{"formula": "CH3N* dissociation into CH3* and N* on the N-terminated ε-TaN(10-11) surface", "xc": "rev-vdW-DF2", "remark": "this method missed its lab check", "activation energy (E_a) relative to the adsorbed reactant state [eV]": 1.53}
{"formula": "bare Mo(110)", "case": "reaction MoCl5 → MoCl5* (between the inhibitors) at a full inhibitor layer of butanal (bound by butanal → C4H7O* + ½ H2; 5.9 per nm²), less one molecule per cell,, 1.54 nm² cell", "xc": "rev-vdW-DF2//r²SCAN+rVV10", "remark": "not checked against measurements; other bonds change too; the inhibitors move aside, over an unknown barrier", "energy of the adsorbed products relative to the separated reactants [eV]": -1.21}
{"formula": "pristine monoclinic HfO2(-111) slab after adding 5.3 HBr per nm² as adsorbate", "case": "1.31 nm² slab cell", "xc": "r²SCAN+rVV10", "remark": "a rebuilt layer, which a real surface needn't reach; from a provisional projection", "baseline mean ICOHP per surviving Hf–O back bond, prior to modification, surface Hf that goes on to bond 1 added Br [eV]": -4.66, "ICOHP_avg,after of retained Hf–O back bonds for surface Hf coordinated by 1 added Br [eV]": -4.45}
{"formula": "α-quartz SiO2", "sg": "P3221", "case": "N on O's site next to interstitial H, charge -1, spin 1/2, about C1 symmetry, nucleus: O with 2 Si at 1.60 to 1.69 Å, 2.87 Å from the atom with the most spin", "xc": "HSE06", "remark": "this charge is never the stable one", "oxygen-17 hyperfine interaction tensor eigenvalue closest to zero [MHz]": -105, "¹⁷O principal hyperfine coupling constant (middle by magnitude) [MHz]": -106, "largest-magnitude principal value of the ¹⁷O hyperfine tensor [MHz]": -144, "core-polarisation term of the isotropic ¹⁷O HFCC [MHz]": 8.36}
{"formula": "amorphous InGaZnO4 with a surface OH density of 6.9 nm⁻²", "case": "surface Ga atom (bonded to 3 O, and to O of the adsorbate; 1.1 Å below the adsorbate-free surface's top heavy atom) beside the adsorbed product of the step O-AlMe(OiPr)* + H2O → O-Al(OH)(OiPr)* + CH4 (earlier: AlMe2(OiPr) monomer binds at O-H and loses Me as CH4), adsorption density 0.86 nm⁻²", "xc": "PBEsol ΔSCF on r²SCAN+rVV10 geometries", "remark": "its lab check passed, but had no case like this; one small patch, and a learned potential made the glass; the surface is metastable, as it has a lower form; its calibration, in a metal, may not carry over; the product may have lower forms", "BE(Ga 2p3/2) relative to E_vac of the surface prior to adsorption (single-line experimental calibration) [eV]": 1122.29}
{"formula": "diamond cubic Si", "sg": "Fd-3m", "case": "Au on Si's site next to interstitial C, charge -2, spin 1/2, about Cs symmetry, nucleus: Si with 4 Si at 2.30 to 2.36 Å, 3.35 Å from the atom with the most spin, mean of 2 alike", "xc": "HSE06", "remark": "the isotropic part lacks core polarization", "isotropic ²⁹Si hyperfine parameter A_iso [MHz]": -47.3, "²⁹Si dipolar hyperfine coupling T (A∥ = a_iso + 2T) [MHz]": -5.98}
{"formula": "pair of neutral Ca and Ir atoms in vacuum", "case": "collision: head-on, energy: CM frame, electronic state: lowest found", "xc": "scalar-relativistic MP2", "remark": "not checked against measurements", "r_min(E = 300 eV) [Å]": 0.847}
{"formula": "gaseous MoCpCl(CO)", "case": "name: carbonylchloro(cyclopentadienyl)molybdenum", "xc": "r²SCAN-D4//ωB97X-D3(BJ)", "remark": "not checked against measurements", "vertical ionisation energy (VIE) [eV]": 7.38, "vertical EA [eV]": 1.20, "adiabatic electron affinity EA_ad [eV]": 1.49, "vertical photodetachment energy of the anion [eV]": 1.78}
{"formula": "OH-terminated amorphous Al2O3 (7.2 OH nm⁻²)", "case": "reaction O-[C2H6ClSi]* + MoO2Cl2 → O-MoO2Cl* + [C2H6ClSi]Cl at a full inhibitor layer of dichlorodimethylsilane (bound by SiMe2Cl2 + H* → SiC2H6Cl* + HCl; 3.6 per nm²), in-plane cell area 1.11 nm²", "xc": "r²SCAN+rVV10", "remark": "one patch of a glass that a learned potential made; the slab has a lower form", "transition-state Bader charge of the reacting O atom [e]": -1.34, "transition-state Bader charge of the reacting Si atom [e]": 2.92, "transition-state Bader charge of the reacting Mo atom [e]": 2.59, "transition-state Bader charge of the reacting Cl atom [e]": -0.72}
{"formula": "anatase TiO2", "sg": "I41/amd", "case": "Fe on Ti's site, charge +2, spin 2, about Cs symmetry, nucleus: O with 1 Fe at 1.84 Å and 2 Ti at 1.98 Å, 1.84 Å from the atom with the most spin", "xc": "PBEsol on HSE06 geometries", "remark": "a lower, rearranged state exists", "isotropic hyperfine parameter a for ¹⁷O [MHz]": -1.38, "electron–nuclear dipolar coupling constant T for ¹⁷O (A∥ = A_iso + 2T) [MHz]": -4.81, "nuclear quadrupole coupling constant of ¹⁷O [MHz]": -3.55, "net unpaired spin inside the atomic Voronoi polyhedron [electrons]": 0.082}
{"formula": "bare tungsten(110)", "case": "reaction SiMe2(nOct)(NMe2) → SiC11H26N* + CH3* (SiMe2(nOct)(NMe2) = (dimethylamino)dimethyl(octyl)silane), in-plane cell area 1.48 nm²", "xc": "rev-vdW-DF2//r²SCAN+rVV10", "remark": "not checked against measurements", "annealed-surface reaction energy, separated reactants to adsorbed products [eV]": -2.92}
{"formula": "stack of monoclinic HfO2(010) between TiN(001) electrodes with 7.5 more O per nm²", "xc": "r2SCAN", "remark": "one small model of the interface", "areal Bader electron transfer to the metal gate (positive = gate gains electrons) [per nm²]": -8.27}